{"compound": "near-interface V_Si at SiO2/4H-SiC(1-100)", "system": "site bonded to 3 C + 1 O, 4H-SiC region, 1.1 Å from interface 2", "method": "HSE", "remark": "one site in one model; the defect moves or rebonds away from this site; this method missed its lab check", "effective correlation energy U (charge +1) [eV]": 0.45}
{"compound": "an O vacancy near the interface of SiO2 on relaxed Si0.5Ge0.5(001)", "system": "0.0 Å into the amorphous SiO2 from interface 1, at a site bonded to 2 Si", "method": "TASK", "remark": "one site in one model; the same calculation in HSE06 missed its lab check", "effective correlation energy U (charge -1) [eV]": -2.31}
{"compound": "oxygen vacancy near the interface between Al2O3 and In-terminated InP(001)", "system": "5.8 Å into the amorphous Al2O3 from interface 1, the upper cation-terminated (001) face of InP against Al2O3, at a site bonded to 3 Al", "method": "HISS", "remark": "one site in one model; a nearby site is lower; a lower state of another sort isn't counted; not converged with the cell's size; a lower structure may be missing; the same calculation in HSE06 missed its lab check", "effective correlation energy U (charge +1) [eV]": -0.80}
{"compound": "In vacancy near where Al2O3 meets the cation-terminated (001) face of In0.5Ga0.5As", "system": "3.3 Å into the In0.5Ga0.5As from interface 2, the lower cation-terminated (001) face of In0.5Ga0.5As against Al2O3, at a site bonded to 4 As", "method": "HSE", "remark": "one site in one model; the defect moves or rebonds away from this site; not converged with the cell's size; this method missed its lab check", "effective correlation energy U (charge +2) [eV]": -1.28}